| Compound | Symmetry | Case | Method | Remark | Result | experiment |
|---|---|---|---|---|---|---|
| ordered W0.5Mo0.5N | P6_3/mmc | -1.5% uniaxial strain along [0001] | PBEsol | - | density of states within about 0.2 eV of the Fermi level 0.345 states/eV per atom; energy relative to the unstrained cell 4.975 meV/atom; uniaxial stress, positive in tension -10.49 GPa | - |
| Li4Na2HgPb | P4/mmm | +1.6% biaxial strain in the (001) plane, other dimensions held | WC | - | density of states within about 0.2 eV of the Fermi level 0.425 states/eV per atom | - |
| BiInO2Se | I4mm | - | PBE | - | density of states within about 0.2 eV of the Fermi level 0.172 states/eV per atom | - |
| ScBN2 | Amm2 | - | rev-vdW-DF2 | - | density of states within about 0.2 eV of the Fermi level 0.066 states/eV per atom | - |
| Zr3STe5 | P3m1 | -3% biaxial strain in the (0001) plane | PBE+D3(BJ) | - | density of states within about 0.2 eV of the Fermi level 0.378 states/eV per atom; energy relative to the unstrained cell 14.48 meV/atom; mean in-plane stress, positive in tension -3.040 GPa | - |
| ZnGa2SiO6 | P4/mmm | - | PBEsol | - | density of states within about 0.2 eV of the Fermi level 0.310 states/eV per atom | - |
| MoCu3 | P-6m2 | - | PBE | - | density of states within about 0.2 eV of the Fermi level 0.658 states/eV per atom; mean Fermi velocity 5.046 10⁵ m/s | - |
| Cu3Sn | P-6m2 | - | PBEsol | - | density of states within about 0.2 eV of the Fermi level 0.379 states/eV per atom | - |
| Ti2MnRu | P4/mmm | - | LDA | - | density of states within about 0.2 eV of the Fermi level 0.755 states/eV per atom; mean Fermi velocity 3.711 10⁵ m/s; spin polarisation near the Fermi level -19.25 %; largest spin moment on one atom 0.310 μB | - |
| ZnTiO3 | Pm-3m | at 8 GPa | MS2 | doubtful | density of states within about 0.2 eV of the Fermi level 0.056 states/eV per atom | - |
| Mn2FeNi | P4/mmm | -2.25% uniaxial strain along [110] | PBE | - | density of states within about 0.2 eV of the Fermi level 0.977 states/eV per atom; spin polarisation near the Fermi level 31.41 %; largest spin moment on one atom 3.507 μB; energy relative to the unstrained cell 4.581 meV/atom; uniaxial stress, positive in tension -5.172 GPa | - |
| Fe3Si | Pm-3m | - | PBEsol | - | density of states within about 0.2 eV of the Fermi level 0.890 states/eV per atom; mean Fermi velocity 2.146 10⁵ m/s; spin polarisation near the Fermi level -49.51 %; largest spin moment on one atom 2.032 μB | Fe3Si (DO3, Fm-3m): ordered moment 2.23 μB (for Fe, D site, 8 nearest Fe neighbours, neutron diffraction) |
| MoRu | P-6m2 | - | r²SCAN | - | density of states within about 0.2 eV of the Fermi level 0.844 states/eV per atom; mean Fermi velocity 5.292 10⁵ m/s | - |
| Mo3TiN4 | R-3m | on the lattice of Zr3TiN4 | PBEsol | - | density of states within about 0.2 eV of the Fermi level 0.751 states/eV per atom | - |
| ordered Ge0.75Sn0.25 | P2_1/m | +1.6% biaxial strain in the (001) plane, other dimensions held | PBEsol | - | density of states within about 0.2 eV of the Fermi level 0.142 states/eV per atom; energy relative to the unstrained cell 5.166 meV/atom; mean in-plane stress, positive in tension 2.062 GPa | - |
| TaNb2C3 | R32 | +3% uniaxial strain along [0001], other dimensions held | PBEsol | - | density of states within about 0.2 eV of the Fermi level 0.827 states/eV per atom; energy relative to the unstrained cell 22.58 meV/atom; uniaxial stress, positive in tension 20.79 GPa | - |
| Au3In2 | P-3m1 | +2% biaxial strain in the (0001) plane | PBEsol | - | density of states within about 0.2 eV of the Fermi level 0.299 states/eV per atom | - |
| 1T-CrSe2 | - | - | rVV10 | - | density of states within about 0.2 eV of the Fermi level 0.600 states/eV per atom; mean Fermi velocity 3.675 10⁵ m/s; spin polarisation near the Fermi level 66.71 %; largest spin moment on one atom 2.418 μB | - |
| BaNb3O6 | R3m | - | PBE | - | density of states within about 0.2 eV of the Fermi level 0.370 states/eV per atom | - |
| Ta2Rh | I4/mcm | - | r²SCAN | - | density of states within about 0.2 eV of the Fermi level 0.707 states/eV per atom | - |
| Mo2RuCoSi2 | Pmmm | -2.4% biaxial strain in the (001) plane | BLYP | - | density of states within about 0.2 eV of the Fermi level 0.700 states/eV per atom | - |
| RuSi | P6_3/mmc | at 4.5 GPa | LDA | - | density of states within about 0.2 eV of the Fermi level 0.529 states/eV per atom | - |
| Pd | Fm-3m | - | PBEsol | - | density of states within about 0.2 eV of the Fermi level 2.150 states/eV per atom; mean Fermi velocity 3.008 10⁵ m/s; shear modulus (Hill average) 56.34 GPa; Young's modulus (Hill average) 154.9 GPa; elastic constant C11 248.4 GPa; elastic constant C12 184.4 GPa | shear modulus 46.1 GPa (fcc), Young's modulus 121 GPa (fcc, 293 K, dynamic), C11 227.1 GPa (cubic, single crystal), C12 177.1 GPa (single crystal, 293 K, ultrasonic) |
| NbSnS3Se | P3m1 | - | PBE | - | density of states within about 0.2 eV of the Fermi level 0.384 states/eV per atom | - |